We ran HSE06 on r2SCAN+rVV10 geometries on hexagonal Al0.75Sc0.25N (layered, basal planes fixed flat) with 6.25% Be cation-site occupancy and a compensating N-site vacancy fraction of 2.08% (relaxed lattice parameters and positions (zero stress), one Al33Sc12Be3N47 SQS, no configurational averaging) (remark: not checked against measurements) and found that its valence-band-edge shift from the wurtzite phase, referenced to the anions is 1.18 eV and its conduction-band offset relative to the wurtzite phase, aligned at the anions is -0.05 eV.

We ran HSE06 on r2SCAN+rVV10 geometries on Be-doped layered hexagonal Zn0.67Mg0.33O (16.7% of cation sites, layers held flat) (relaxed lattice parameters and positions (zero stress), one Zn24Mg16Be8O48 SQS, no configurational averaging) (remark: not checked against measurements) and found that its valence-band-edge shift from the wurtzite phase, referenced to the anions is 0.25 eV and its conduction-band offset relative to the wurtzite phase, aligned at the anions is 0.05 eV.

We ran HSE06 on r2SCAN+rVV10 geometries on yttrium-doped rocksalt Zn0.67Mg0.33O, dopant site fraction 4.17%, compensating cation-vacancy site fraction 2.08% (relaxed lattice parameters and positions (zero stress), one Zn29Mg16Y2O48 SQS, no configurational averaging) (remark: not checked against measurements) and found that its valence-band-edge shift from the wurtzite phase, referenced to the anions is 0.14 eV and its conduction-band offset relative to the wurtzite phase, aligned at the anions is 0.55 eV.

When Yb-doped layered hexagonal AlN (8.33% of cation sites, layers held flat) (relaxed lattice parameters and positions (zero stress), one Al44Yb4N48 SQS, no configurational averaging) is calculated with HSE06 on r2SCAN+rVV10 geometries (remark: not checked against measurements; 4f levels left out), the valence-band-edge shift from the wurtzite phase, referenced to the anions is 1.14 eV and the conduction-band offset relative to the wurtzite phase, aligned at the anions is 0.21 eV.

When layered hexagonal (held flat) AlN with Gd on 4.17% of the cation sites (stress-free, one quasi-random Al46Gd2N48 cell) is calculated with HSE06 on r2SCAN+rVV10 geometries (remark: not checked against measurements; 4f levels left out), the valence-band-edge shift from the wurtzite phase, referenced to the anions is 1.17 eV and the conduction-band offset relative to the wurtzite phase, aligned at the anions is 0.24 eV.

When B1-phase ZnO with Ca occupying 33.3% of cation sites (relaxed lattice parameters and positions (zero stress), one Zn32Ca16O48 SQS, no configurational averaging) is calculated with HSE06 on r2SCAN+rVV10 geometries (remark: not checked against measurements), the valence-band-edge shift from the wurtzite phase, referenced to the anions is 0.15 eV and the conduction-band offset relative to the wurtzite phase, aligned at the anions is 0.37 eV.

When zinc blende AlN with B on 4.17% of the cation sites (stress-free, one quasi-random Al46B2N48 cell) is calculated with HSE06 on r2SCAN+rVV10 geometries (remark: not checked against measurements), the valence-band-edge shift from the wurtzite phase, referenced to the anions is -0.17 eV and the conduction-band offset relative to the wurtzite phase, aligned at the anions is -1.33 eV.

When h-BN-like GaN with 18.8% Ge and 6.25% compensating vacancies on the cation sublattice, constrained to be planar (relaxed lattice parameters and positions (zero stress), one Ga36Ge9N48 SQS, no configurational averaging) is calculated with HSE06 on r2SCAN+rVV10 geometries (remark: not checked against measurements), the valence-band-edge shift from the wurtzite phase, referenced to the anions is -0.03 eV and the conduction-band offset relative to the wurtzite phase, aligned at the anions is -0.10 eV.

When rock salt Al0.83Sc0.17N with compensating vacancies on 4.17% of the cation sites and compensating vacancies on 4.17% of the N sites (relaxed lattice parameters and positions (zero stress), one Al38Sc8N46 SQS, no configurational averaging) is calculated with HSE06 on r2SCAN+rVV10 geometries (remark: not checked against measurements), the valence-band-edge shift from the wurtzite phase, referenced to the anions is -0.43 eV and the conduction-band offset relative to the wurtzite phase, aligned at the anions is 0.28 eV.

When zinc blende GaN with compensating vacancies on 2.08% of the cation sites and compensating vacancies on 2.08% of the N sites (stress-free, Ga47N47 cell) is calculated with HSE06 on r2SCAN+rVV10 geometries (remark: not checked against measurements), the valence-band-edge shift from the wurtzite phase, referenced to the anions is 0.06 eV and the conduction-band offset relative to the wurtzite phase, aligned at the anions is -0.85 eV.

We ran HSE06 on r2SCAN+rVV10 geometries on rock salt GaN with Ca on 33.3% of the cation sites and Ta on 16.7% of the cation sites (stress-free, one quasi-random Ga24Ca16Ta8N48 cell) (remark: not checked against measurements) and found that its valence-band-edge shift from the wurtzite phase, referenced to the anions is -0.55 eV and its conduction-band offset relative to the wurtzite phase, aligned at the anions is 0.01 eV.

When rock salt GaN with Mg on 8.33% of the cation sites and Ti on 8.33% of the cation sites (stress-free, one quasi-random Ga40Mg4Ti4N48 cell) is calculated with HSE06 on r2SCAN+rVV10 geometries (remark: not checked against measurements), the valence-band-edge shift from the wurtzite phase, referenced to the anions is 0.09 eV and the conduction-band offset relative to the wurtzite phase, aligned at the anions is -0.28 eV.